Computed values

RPBE//r2SCAN+rVV10 predicts that the etch step (*O)3Si(OSi(CH3)3) + HF(g) + NH3(g) → (*O)2SiF(OSi(CH3)3) + *OH + NH3(g) (HF breaking the Si-O back bond, with NH3 as the proton's relay) on TMS-functionalized amorphous SiO2 with 2.1 O-TMS groups/nm² and 2.1 OH groups/nm² (initial d(Si-O) = 1.59, 1.61, 1.65, 1.65 Å at the reacting Si, 1.61 Å bond broken, cell area 1.45 nm²) (remark: r2SCAN+rVV10 missed its lab check on barriers; a better way to the gas may need less; one patch of a glass that a learned potential made; one site of one small amorphous model) has an overall barrier (largest rise from any state to a later one, desorption included) of 1.02 eV.